First-principles data

PtPdNi6 [P4/mmm]
functional: r2SCAN+rVV10
density of states within about 0.4 eV of the Fermi energy: 1.148 states/eV per atom
degree of spin polarisation around E_F: -73.99 %
highest spin magnetic moment among all atomic sites: 0.905 μ_B

HgBe₃TeS₃ [R3m]
functional: LDA
remark: doubtful: it includes the strain energy of another functional's geometry
ΔE_mix vs. P4̄3m Be₃HgTe₄ and P4̄3m Be₃HgS₄: 54.87 meV/atom